DFT results

a-GaZnO (Ga:Zn = 5:1), O atom (bonded to 3 Ga at 1.86 to 1.96 Å) (the highest in coupling of 3 such), no defects, quench #8; LAK on r2SCAN geometries (remark: such values missed their lab check; a learned potential made the glass); ¹⁷O quadrupole coupling C_Q (eQV_zz/h) 6.38 MHz
InGaZnO₄ in the amorphous state, reaction Zn-O + NH3 → Zn-NH2 + H-O of one molecule with one Zn-O bond, at one 1.95 Å bond picked for a low transition state and for a low product, with the attacked Zn bonded to 4 O, and the leaving O to 2 Zn, 1 Ga and 1 In at angles of 90°, 104° and 157° to the bond; transition-state theory on r2SCAN+rVV10 (remark: not checked against measurements; a learned potential made the glass; other bonds change too; the search is unsure in glasses with a metal; rough, as the saddle's unstable mode wasn't resolved; the attacked bond doesn't fully break; a higher saddle may lie on the way; no tunnelling or back reaction); base-10 logarithm of the per-bond reaction rate in s⁻¹ under equilibrium with the gas phase (p = 1 bar, T = 400 °C) 4.2; base-10 logarithm of the per-bond reaction rate in s⁻¹ under equilibrium with the gas phase (p = 1 bar, T = 900 °C) 4.6
amorphous In-Ga-Zn oxide (In:Ga:Zn = 1:3:6), Zn atom (bonded to 4 O; 3.70 Å from the defect) at an O vacancy with one H 2.5 Å away (charge -1; as H on metal; the missing O was bonded to 1 Ga and 2 Zn; the metals nearest to the vacant site are Zn at 1.3 Å, Ga at 1.7 Å, Ga at 2.8 Å, Zn at 2.9 Å and Zn at 3.4 Å); r2SCAN (remark: not checked against measurements; a learned potential made the glass; metals trap two of the electrons, and in HSE06 such forms are almost never as stable as charge +1; without the cell's charged background, about 0.2 eV higher per unit of positive charge; with the core hole its sign may differ); initial-state Zn 1s binding energy relative to the average for zinc in the defect-free film -0.07 eV; initial-state ΔBE(Zn 1s) vs. the same atom without the defect -0.25 eV
amorphous Ga-Zn oxide (Ga:Zn = 1:1), O atom (bonded to 2 Ga and 2 Zn at 1.89 to 2.09 Å), defect-free, quenched sample 4; r2SCAN with semicore states (remark: such values missed their lab check; a learned potential made the glass); ¹⁷O quadrupole coupling C_Q (eQV_zz/h) -2.58 MHz